First-principles data

formula  symmetry  case  functional  remark  result  experiment
Mn4NiN5  I4/m  -  r2SCAN  -  atomic volume 9 Å3/atom  -
SnGaAgSiP4  I-4  -  r2SCAN  -  modulus of rigidity 45 GPa; Young's modulus 114 GPa  -
TiTa4Fe6Sb5  R3m  -  r2SCAN  -  site magnetic moment (max.) 2.08 μ_B; Js 0.04 T; energetic preference for ferromagnetism over the lowest-lying alternative ordering -29 meV per magnetic atom  -
Ru2NbIn  P4/mmm  -  r²SCAN+rVV10  -  net magnetization 0.0 μ_B/atom  -
V5Zr3Si  C2/m  -  r2SCAN  the magnetic order is undecided  site magnetic moment (max.) 1.18 μ_B; Js 0.09 T; absolute spin polarisation at the Fermi level 4 %  -
TlBa6Zr6TaO21  R-3  -  r2SCAN  -  heat of formation -3.4 eV atom⁻¹  -
Ga2HgP3H3Te  Cmc2_1  -  HSEsol  -  net magnetization 0.0 μ_B/atom  -
CuNdCsTe3  Cmc2_1  -  r²SCAN, for the best-conducting or the mean polarisation  above a zero of ε1 at 1.14 eV that is too damped to count  ħω_p of the lowest plasmon (most conductive polarisation or polarisation average) 10.96 eV  -
Ag5Li3Si4P8  I-4c2  -  r2SCAN  -  heat of formation -0.3 eV atom⁻¹  -
ScNb2C2N  I4/mmm  -  r2SCAN  -  heat of formation -1.1 eV atom⁻¹  -
K7Pd6(Se2)3(BF4)Se6  R3m  -  r2SCAN  -  net magnetization 0.0 μ_B/atom  -
AlBeAsTe  R3m  -  r2SCAN  -  net magnetization 0.0 μ_B/atom  -
MgBi2Te4  R-3m  -  HSE06  -  calculated VBM–CBM gap 1.0 eV  -
VTeOF7  Cm  -  HSE06  -  calculated VBM–CBM gap 4.5 eV  -
BeCo2O4  Fd-3m  -  r²SCAN+U  -  mass density 5.60 g/cm^3  -
Cu3NiMnGd  Amm2  -  phonons alone in PBEsol, with the spins held in order, at 300 K  -  phonon contribution to the electrical resistivity at 300 K 19.99 μΩ·cm; electron mean free path due to electron-phonon scattering at 300 K 11.3 nm  -
ZrPb2O6  Pnnm  -  HSE06  -  heat of formation -1.7 eV atom⁻¹  -
Ge5Te4Se  R3m  -  HSE06  -  calculated minimum direct band gap 0.95 eV  -
AlBe2CuO4  P-3m1  -  r²SCAN+U  -  εs 8  -
As2Se2S  R-3m  -  HSE06  -  calculated VBM–CBM gap 0.9 eV  As2Se2S (amorphous): optical gap 1.62 eV (298 K, glass; edge at 15% transmission, 0.178 cm thick (absorption about 8 cm-1), optical transmission)
TlTaO3  Fd-3m  (111) surface  r2SCAN  may be polar  surface energy σ 1.3 J/m2  -
Cu3PdO3  C2/c  -  r²SCAN+U  -  modulus of rigidity 22 GPa; Young's modulus 61 GPa  -
Sr4Si4C3  P2_1  -  r2SCAN  -  net magnetization 0.0 μ_B/atom  -
Sr3Se8  P2_1/c  -  r²SCAN+rVV10  -  heat of formation -1.2 eV atom⁻¹  -